Calculated properties

With AM05, we obtain for cubic V4FeW3 (Im-3m, cubic) a cell volume per atom of 13 Å^3/atom.

With HSEsol, we obtain for rhombohedral PdPtBr6 (R-3, rhombohedral) a cell volume per atom of 24 Å^3/atom.

With DFT (LDA), we obtain for orthorhombic H5NCl2 (Imm2, orthorhombic) (external pressure of 8 GPa) (remark: without LO-TO splitting) a highest phonon wavenumber at q = 0 (without LO–TO splitting) of 3147 cm⁻¹.

Calculations on rhombohedral PbHg4S4Se (R3m, rhombohedral) with hybrid DFT (HSE06) yield a calculated Eg (direct) of 0.809 eV.

Calculations on tetragonal KAcSnPbSe4 (I-4m2, tetragonal) with optB86b-vdW yield a hole effective mass (harmonic mean over directions) of 0.114 m_e.

With hybrid DFT (HSE06), we obtain for orthorhombic W2TiMoTe8 (Pmm2, orthorhombic) a density of electronic states g(E) within roughly 0.4 eV on either side of the Fermi level of 0.301 states/eV per atom.

Calculations on tetragonal GaAl4N5 (I4/m, tetragonal) (external pressure of 8 GPa) with r2SCAN+D4 yield a cell volume per atom of 8 Å^3/atom.

Calculations on tetragonal SrY2Ag2Au (I4mm, tetragonal) with MACE-MPA-0 (machine-learned potential) yield a formation energy from the elements of -0.5 eV per atom.

With DFT (r2SCAN), we obtain for BaSr5SSe3Te2 (Cm) (remark: doubtful) an electron effective mass m* of 0.40 m_e.

With hybrid DFT (HSE06), we obtain for Cu2ZnGeTe4 (I-4) (+1% biaxial strain in the (110) plane) a calculated Eg (direct) of 0.784 eV, a total energy per atom referenced to zero strain of 1.725 meV per atom and an average in-plane stress (tensile positive) of 0.996 GPa.

Calculations on tetragonal Li2ScBS4 (I-4, tetragonal) with DFT (PBEsol) yield a cell volume per atom of 19 Å^3/atom.

Calculations on orthorhombic TaGa (Cmcm, orthorhombic) with DFT (r2SCAN) yield a cell volume per atom of 16 Å^3/atom.